First-principles data

Calculations on substitutional chlorine on the oxygen site in InVO$_4$-V (site 4g at 0.25 0.12 0.61) with r2SCAN with HSE06 band edges (remark: further charges may be stable) yield a no. of unpaired electrons for defect charge +1 of 0.00 and a no. of unpaired electrons for defect charge 0 of 1.
Calculations on the (110) Ag$_2$FeSnSe$_4$ surface in No. 31 (terminated by Sn over Se) with r2SCAN+rVV10 yield a displacement of surface tin atoms away from the middle of the slab of 0.36 Å.
With HSE06, we obtain for substitutional fluorine on the oxygen site neighboring substitutional silicon on the hafnium site in ordered Hf$_{0.5}$Zr$_{0.5}$O$_2$ in No. 7 (an ordered alloy) (remark: some electrons of F_O–Si_Hf(-5) may be the host's own; F_O–Si_Hf(-5) may not be converged; some electrons of Si_Hf(-2) may be the host's own) an E$_{bind}$ for $\mathrm{F_{O}}$′ + $\mathrm{Si_{Hf}}$′′ + 2 e⁻ ⇌ ($\mathrm{F_{O}}$–$\mathrm{Si_{Hf}}$)′′′′′ (positive if bound) of 0.91 eV.
With r2SCAN, we obtain for the (20-21) surface of LaPd6Ga4 in P-6m2 (ending in Ga over Pd2Ga2) a workfunction of 4.18 eV.
With r2SCAN with HSE06 band edges, we obtain for antisite strontium on the titanium sublattice in SrTiO$_3$ in No. 99 (remark: further charges may be stable; By its imaginary polar vibration the perfect crystal would distort at 0 K, and these numbers are for the undistorted form) a ZPL energy for electron capture by the -1 charge state of 2.74 eV, a reorganization energy for electron capture by the q = -1 defect of 1.35 eV, a ⟨ħω⟩ (e⁻ capture, initial q = -1) of 61 meV, a classical ΔE$_b$ for nonradiative electron capture at charge -1 of 0.35 eV, an emission peak energy for radiative electron capture in charge state -1 of 1.38 eV and an emission linewidth at 300 K for electron capture by the -1 charge state of 0.74 eV.
With PBE0, we obtain for substitutional calcium on the gallium site neighboring substitutional germanium on the gallium site in beta-Ga$_2$O$_3$ a trap level E$_t$ − E$_v$ (+/0) of 0.88 eV.
With r2SCAN with HSE06 band edges, we obtain for substitutional magnesium on the aluminum site in Al$_2$Si$_2$O$_7$ in No. 15 (remark: further charges may be stable) an emission linewidth at 300 K for electron capture by the 0 charge state of 0.85 eV.
With r2SCAN, we obtain for the (10$\bar{1}$1) Ca$_3$SeS$_2$ surface in No. 164 (terminated by half a plane of Ca over S, Ca and Se) a mean of the two principal surface stresses (tension positive) of 0.2 N/m.
With r2SCAN with HSE06 band edges, we obtain for antisite calcium on the yttrium sublattice in CaY$_2$ZrO$_6$ in No. 146 (site 3a at 0 0 0.72, in the growth that favours it most) a defect formation energy at the valence band maximum (q = 0) of 1.44 eV and a defect formation energy at the valence band maximum (q = -1) of 2.60 eV.
Calculations on the (10$\bar{1}$) ordered GeTe$_{0.5}$S$_{0.5}$ surface in No. 11 (terminated by Ge over S, from the bulk band edges) with HSE06 yield an electron affinity of 3.65 eV.
Calculations on the (111) surface of Ca3MgTe4 in P4/mmm (ending in CaTe over MgTe, from the bulk band edges) with r2SCAN+rVV10 yield an electron affinity of 2.80 eV.
With r2SCAN, we obtain for barium dissolved at low concentration in anti-ThCr2Si2-type La$_2$BiO$_2$ (remark: it replaces La) a solution energy at the solubility limit of 0.17 eV and a change in volume on solute incorporation of 16.4 Å³ per solute atom.
Calculations on a random mixed crystal of (Bi$_x$Tb$_{1-x}$)$_2$S$_3$ (x = 0.25) in No. 62 with r2SCAN+rVV10 yield an enthalpy of formation of -1.93 eV atom⁻¹.
Calculations on the (001) NaGaCr$_2$O$_8$ surface in No. 12 (terminated by half a plane of Na over O, from the bulk band edges) with r2SCAN yield a valence band maximum below the vacuum level of 6.48 eV.
Calculations on a neutral vacancy on the aluminum sublattice in purple plague (AuAl$_2$) (Al-rich) with r2SCAN yield a formation energy before geometry optimization of 1.98 eV.
With r2SCAN+rVV10, we obtain for a random mixed crystal of Se$_x$Fe$_{1-x}$O$_2$ (x = 0.875) in No. 135 (remark: The cell didn't keep the structure that is given, since its atoms moved up to 1.5 Å from their sites and it was strained by 6%, so its values are those of a distorted form) a V/N of 14.4 A^3/atom.
With r2SCAN with HSE06 band edges, we obtain for a vacancy on the calcium sublattice in ordered CaGe$_{0.5}$Si$_{0.5}$N$_2$ in No. 82 (site 2c at 0 0.5 0.25, in equilibrium with the phases into which the crystal would decompose) a defect formation energy at the valence band maximum (q = -1) of 4.62 eV and a defect formation energy at the valence band maximum (q = -2) of 5.67 eV.
Calculations on Cl on O's site in Sn3O4 in P42/mbc (site 8g at 0.33 0.83 0.25) with HSE06 (remark: further charges may be stable) yield a trap level E$_t$ − E$_v$ (+/−) of 1.77 eV and a trap depth E$_c$ − E$_t$ (+/−) of 0.58 eV.
With r2SCAN, we obtain for the (100) TmCr$_4$Al$_8$ surface in No. 139 (terminated by Al over Al and 4 Cr) a workfunction of 4.56 eV.
With r2SCAN with HSE06 band edges, we obtain for Sr on Rb's site in Rb2PdF6 in Fm-3m (in the growth that favours it most) (remark: further charges may be stable; Its formation energy is below zero at every Fermi level, so either the crystal takes up this defect in bulk, or a competing phase that would limit it isn't listed) a formation energy with the Fermi level at midgap of -0.12 eV.
Calculations on the (010) Er$_2$Si$_2$O$_7$ surface in No. 12 (terminated by Er over 2 O, from the bulk band edges) with HSE06 (remark: 4f levels left out) yield an electron affinity of -0.13 eV.
With r2SCAN with HSE06 band edges, we obtain for a vacancy on the oxygen sublattice in B-type Dy$_2$O$_3$ (site 4i at 0.03 0 0.66) a no. of unpaired electrons for defect charge +2 of 0.00, a no. of unpaired electrons for defect charge +1 of 1, a no. of unpaired electrons for defect charge 0 of 0.00, a no. of unpaired electrons for defect charge -1 of 1 and a no. of unpaired electrons for defect charge -2 of 0.00.
With r2SCAN, we obtain for the (100) SrPdGe$_3$ surface in No. 107 (terminated by SrPdGe$_3$ over SrPdGe$_3$) a workfunction of 3.82 eV.
Calculations on Zn vacancy in Sr2Zn2O2SeS in P3m1 (site 1c at 2/3 1/3 0.26) with r2SCAN with HSE06 band edges yield a no. of unpaired electrons for defect charge +2 of 0.00, a no. of unpaired electrons for defect charge 0 of 0.00, a no. of unpaired electrons for defect charge -1 of 1 and a no. of unpaired electrons for defect charge -2 of 0.00.
With HSE06, we obtain for Al on Hf's site next to Nb on Hf's site in monoclinic HfO2 in P21/c an E$_{bind}$ for $\mathrm{Al_{Hf}}^{×}$ + $\mathrm{Nb_{Hf}}^{•}$ ⇌ ($\mathrm{Al_{Hf}}$–$\mathrm{Nb_{Hf}}$)$^{•}$ (positive if bound) of 0.20 eV, an E$_{bind}$ for $\mathrm{Al_{Hf}}$′ + $\mathrm{Nb_{Hf}}^{•}$ ⇌ ($\mathrm{Al_{Hf}}$–$\mathrm{Nb_{Hf}}$)$^{×}$ (positive if bound) of 0.43 eV, an E$_{bind}$ for $\mathrm{Al_{Hf}}$′ + $\mathrm{Nb_{Hf}}^{×}$ ⇌ ($\mathrm{Al_{Hf}}$–$\mathrm{Nb_{Hf}}$)′ (positive if bound) of 0.08 eV and an E$_{bind}$ for $\mathrm{Al_{Hf}}$′ + $\mathrm{Nb_{Hf}}$′ ⇌ ($\mathrm{Al_{Hf}}$–$\mathrm{Nb_{Hf}}$)′′ (positive if bound) of -0.11 eV.
Calculations on substitutional fluorine on the sulfur site in AgTaS$_3$ in No. 63 (site 4c at 0 0.9 0.25) with HSE06 yield a trap level E$_t$ − E$_v$ (+/0) of 0.36 eV and a trap depth E$_c$ − E$_t$ (+/0) of 0.03 eV.
With r2SCAN, we obtain for the (001) surface of Sc3Se2S in Immm (ending in Se over Sc) a workfunction of 3.08 eV.
With r2SCAN+rVV10, we obtain for the (001) CsSmZnTe$_3$ surface in No. 63 (terminated by half a plane of CsZnTe over Te, from the bulk band edges) (remark: 4f levels left out) a valence band maximum below the vacuum level of 4.59 eV.
Calculations on Ta migration by the interstitial mechanism in GaSb in F-43m (zinc-blende, charge +1, unpaired electrons: 2) with r2SCAN (remark: The search reached its limit of time before it had tried every likely hop, so a lower path is likelier than usual) yield a 3D migration barrier of 1.32 eV.
With r2SCAN, we obtain for the (001) Sc$_4$Pd$_3$Cu surface in No. 123 (terminated by Sc over Pd, Sc, Pd, Sc and Cu) a workfunction of 3.63 eV.
With HSE06, we obtain for a vacancy on the aluminum sublattice in AlAs (remark: v_Al(+1) can rearrange into a lower defect; v_Al can rearrange into a lower defect) a trap level E$_t$ − E$_v$ (+/0) of 0.08 eV and a trap depth E$_c$ − E$_t$ (+/0) of 2.01 eV.
Calculations on antisite sulfur on the tin sublattice in Pt$_2$SnS$_6$ in No. 12 with r2SCAN+rVV10 with HSE06 band edges (remark: further charges may be stable) yield a no. of unpaired electrons for defect charge +2 of 0.00, a no. of unpaired electrons for defect charge +1 of 1 and a no. of unpaired electrons for defect charge 0 of 0.00.